[transition-state theory on optB88-vdW//r2SCAN+rVV10] bare W(110), reaction Mo(NtBu)2(NMe2)2 → Mo(NtBu)2(NMe2)* + NMe2* (Mo(NtBu)2(NMe2)2 = bis(tert-butylimido)bis(dimethylamido)molybdenum) at a full inhibitor layer of acetic acid (bound by AcOH → C2H3O2* + ½ H2; 7.4 per nm²), 1.48 nm² cell, gas at 10 Pa (remark: not checked against measurements; from a constrained structure, not a true saddle; the inhibitors move aside, over an unknown barrier; with estimated vibrations): Ea(from adsorbed state, 250 °C) in the Arrhenius rate law = 7.41 eV, log10 of the forward rate constant from the adsorbed state (s⁻¹) at 250 °C = -62.2, log10 of the reaction probability per surface collision at 250 °C = -74.3
[transition-state theory on HSE06-D3(BJ)//r2SCAN+rVV10] amorphous TiO2 with 4.1×10¹⁴ OH/cm², reaction C4H12NSi* + H2O → C4H13NOSi + H* at a full inhibitor layer of bis(dimethylamino)dimethylsilane (bound by SiMe2(NMe2)2 + H* → SiC4H12N* + C2H7N; 2.0 per nm²), 1.46 nm² cell, gas at 10 Pa (remark: r2SCAN+rVV10 missed its lab check on layers' densities and losses; one patch of a glass that a learned potential made; with estimated vibrations): log10 of the forward rate constant from the adsorbed state (s⁻¹) at 250 °C = 0.7
[HSE06 (partly with r2SCAN force constants) + T-matrix and Boltzmann transport] wurtzite GaN in P63mc, P on Ga's site, charge +2, no free-carrier scattering, 1e20 defects/cm³, averaged over directions (remark: the same calculation in r2SCAN missed its lab check on dopants that give free carriers): phonon thermal conductivity at room temperature with the defect's mass mismatch but unchanged force constants = 184 W/m-K
[transition-state theory on ωB97M-V//r2SCAN+rVV10] amorphous Al2O3 with 7.2×10¹⁴ OH/cm², trimethoxy(phenyl)silane adsorbed, 2.22 nm² cell (remark: not checked against measurements; one patch of a glass that a learned potential made; the slab has a lower form): Arrhenius activation energy Ea,des for desorption of the intact molecule, T = 250 °C = 1.66 eV, log10[k_des,mol (s⁻¹)] at 150 °C = 1.1, log10[k_des,mol (s⁻¹)] at 250 °C = 4.9, log10[k_des,mol (s⁻¹)] at 350 °C = 7.5, log10[k_des,mol (s⁻¹)] at 450 °C = 9.3
[HSE06 on r2SCAN geometries] underdense amorphous InGaZnO4 of density 5.53 g/cm³, O atom (bonded to 2 In and 1 Zn; 3.34 Å from the defect) at interstitial H (charge -1; as H on metal; nearest metals Zn at 1.7 Å, In at 1.9 Å, Zn at 2.9 Å, In at 2.9 Å and In at 3.4 Å) (remark: such values missed their lab check; a learned potential made the glass; usually not the lowest form at this charge): ¹⁷O quadrupolar coupling constant C_Q = 2.03 MHz
[ωB97M-V//ωB97X-D3(BJ)] gas-phase dissociative ionization e⁻ + SnCl3(dmae) → SnCl3⁺ + dmae + 2 e⁻, dmae: 2-dimethylaminoethoxo (remark: not checked against measurements): minimum energy thermochemically required for the reaction at 0 K = 12.40 eV
[B2GP-PLYP-D3(BJ)//ωB97X-D3(BJ)] gas-phase ion-pair formation e⁻ + InF3(SMe2) → InF3⁻ + Me2S⁺ + e⁻ (remark: not checked against measurements): minimum energy thermochemically required for the reaction at 0 K = 7.40 eV
[ωB97M-V//ωB97X-D3(BJ)] gaseous Mo(NH2)2, name: diamidomolybdenum: ground-state spin multiplicity (2S + 1) = 5
[optB88-vdW//r2SCAN+rVV10] bare Ru(0001), MoO2Cl2 adsorbed, 1.01 nm² cell (remark: not checked against measurements; the adsorbed molecule has a nearly broken bond): molecular adsorption energy (negative if bound) = -2.98 eV
[PBEsol + Kubo-Greenwood] titanium monosilicide in Pnma, No. 62, site-exchange disorder, long-range order parameter 0.90, where 1 is ordered and 0 random, atoms at rest, averaged over directions (remark: not checked against measurements; may be somewhat high, as the method gives the perfect crystal a resistivity too; the host has few or slow carriers, so it may be off severalfold; run without spin, though such a defect may be magnetic): ρ_res = 167 uOhm cm
[r2SCAN-D4//ωB97X-D3(BJ)] the gas-phase dissociative electron attachment e⁻ + InCp → In⁻ + Cp (remark: not checked against measurements; an atom's spin-orbit lowering may be too small): minimum energy thermochemically required for the reaction at 0 K = 2.66 eV
[r2SCAN-D4//ωB97X-D3(BJ)] gas-phase dissociative electron attachment e⁻ + ZnMeCl → ZnMe + Cl⁻ (remark: not checked against measurements): minimum energy thermochemically required for the reaction at 0 K = 1.09 eV
[r2SCAN] 4H-silicon carbide, carbon divacancy (v_{C}–v_{C}), on the quasi-cubic site of C and the quasi-cubic site of C, net spin 1 μB at charge +1 and 0 μB at charge 0 (remark: such barriers missed their lab check, and real ones can be far lower): Marcus barrier height for electron trapping at the defect with charge +1 = 0.38 eV, hole capture barrier Eb (classical, CCD, initial charge state q = 0) = 0.71 eV, Eb (Marcus), hole capture, q = 0 = 0.38 eV
[r2SCAN] an N dangling bond (backed by two Si) with added H near the interface of nitrided SiO2 on Si(110), 0.2 Å into the Si from interface 2 (remark: one site in one model; this method missed its lab check): N-H bond distance, charge state 0 = 1.016 Å, harmonic N–H stretching wavenumber in charge state 0 = 3440 cm^-1, anharmonic nitrogen-hydrogen stretching wavenumber, charge 0 = 3253 cm^-1, harmonic vibrational frequency of the N-D stretch, charge 0 = 2514 cm^-1, anharmonic N-D stretching frequency, charge state 0 = 2414 cm^-1
[PBEsol] a-SiO2 surface at a coverage of 4.1 OH/nm², band of the symmetric C-H stretch of CH3 bonded to N (3 modes per cell) at the reacting site before the step O-H* + O-Hf(NEtMe)3* → (O)2Hf(NEtMe)2* + HNEtMe (earlier: Hf(NEtMe)4 binds at O-H and loses NEtMe as HNEtMe), 1.5 nm² cell (remark: not checked against measurements; one small patch, and a learned potential made the glass): IR band intensity per simulation cell (electric field along the surface normal) = 10 km/mol
[ωB97X-D3(BJ)] gaseous GeCl2I2, name: dichlorodiiodogermane: distance from the germanium centre to a ligand chlorine atom = 2.123 Å, distance from the germanium centre to a ligand iodine atom = 2.455 Å, Cl–Ge–Cl angle = 107 deg, θ_min(Cl–Ge–I) = 109 deg, widest Cl–Ge–I angle = 110 deg, I–Ge–I angle = 112 deg